DFT results

Task: estimate the r²SCAN ΔSCF on r²SCAN+rVV10 geometries result for a surface Mg atom (bonded to 5 O, and to C of the adsorbate; level with the adsorbate-free surface's top heavy atom) beside intact adsorbed hexafluoroacetylacetone (enol) on bare MgO(100) (coverage 0.71 per nm²) (remark: its lab check passed, but had no case like this; at best metastable, as a reacted form is lower; a bond of the surface opens).
Answer: Mg 2p3/2 chemical shift referenced to the substrate's own Mg 2p3/2 line 0.53 eV, initial-state Mg 2p3/2 chemical shift referenced to the substrate signal 0.49 eV and Mg 2p3/2 XPS shift due to final-state effects, measured from the substrate's own peak 0.04 eV